DFT results

Within AM05, In3B3As4Sb2 (P3m1) is found to have a formation energy of 0.35 eV/atom.
Sr5CaHg4 (P4/mmm) was studied in r2SCAN meta-GGA, where its formation energy equals -0.47 eV/atom.
Within SCAN, MgV2B6 (P6/mmm) (remark: doubtful: it includes the strain energy of another functional's geometry) is found to have a formation energy of -0.52 eV/atom.
PdNO2F6 (Cmmm) was studied in SOGGA (remark: doubtful: it includes the strain energy of another functional's geometry), where its formation energy equals -0.89 eV/atom.
LaAgSe (P4/nmm) was studied in PET-MAD-S 1.6 (machine-learned potential), where its formation energy equals -1.01 eV/atom.
Within DFT (PBEsol), SrCu (P6_3/mmc) is found to have a formation energy of -0.07 eV/atom.
Ag3Sn (Imm2) was studied in r2SCAN-L, where its formation energy equals 0.06 eV/atom. Measurements on Ag3Sn (Pmmn) find a formation enthalpy of -16.8 kJ/mol, or -0.0435 eV/atom (298 K).
Within r2SCAN meta-GGA, Mg2Pt10As3P (C2) is found to have a formation energy of -0.36 eV/atom.